First-principles data

With vdW-DF-C09, we obtain for orthorhombic Co1 Si2 (space group Pnnm, #58) a density of states N(E) averaged over approximately E$_F$ ± 0.4 eV of 0.464 states/eV per atom.